Calculated properties

Q: What does LC-ωPBE-D3(BJ)/SMD//B3LYP-D4 give for the solution-phase reaction H$_{2}$O + Ge(OH)$_{3}$(NHGeF$_{3}$) → Ge(OH)$_{3}$(NH$_{2}$) + GeF$_{3}$(OH) (solvent: water) (non-ionized species at 1 mol·L⁻¹ in pure water, solvent not modeled explicitly) (remark: checked against only a few measurements)?
A: The G(products) − G(reactants) at 25 °C is -2.9 kJ/mol.

Q: What does r²SCAN on r²SCAN+rVV10 geometries give for an O atom (in CH3O; bonded to C, and to 2 Zr of the surface) of reacted SiMe3(OMe) (split into C3H9Si (on O) and CH3O (on Zr)) on bare m-ZrO$_{2}$($\bar{1}$11) surface (θ = 0.75 nm⁻²) (remark: other products may be lower)?
A: The Bader effective charge of oxygen in the ground state is -1.25 e, the Bader charge on O in the core-hole state, including the charge of the hole is -0.75 e and the adsorbate Bader electron gain in the core-hole state (overstates charge transfer) is 0.27.

Q: What does r²SCAN ΔSCF on r²SCAN+rVV10 geometries give for an Al atom (in C3H8AlO2; bonded to 2 O, and to 2 O of the surface) of the adsorbed product of the step O-AlMe(OiPr)* + H2O → O-Al(OH)(OiPr)* + CH4 (earlier: AlMe2(OiPr) monomer binds at O-H and loses Me as CH4) on hydroxylated hexagonal La2O3(0001), with 10.0 OH per nm² (coverage 0.83 per nm²) (remark: its lab check passed, but had no case like this; one of several forms of this termination; the surface is metastable, as it has a lower form; its calibration, in a metal, may not carry over; the product may have lower forms; a little less sure, as it converged slowly)?
A: The Al 2p3/2 binding energy (referenced to the vacuum level of the adsorbate-free surface, calibrated to one measured line) is 77.22 eV.

Task: estimate the r²SCAN+rVV10 result for free-standing graphene with a six-atom hole (one ring) whose 6 rim atoms each carry one F (repeating cell of 72 sheet atoms).
Answer: net spin magnetic moment μ$_{s}$ 0.00 Bohr magnetons, radius of the widest straight channel through the sheet (to the nuclei) 1.73 Å, out-of-plane buckling 0.47 Å and largest displacement of an atom as the defect relaxes 0.26 Å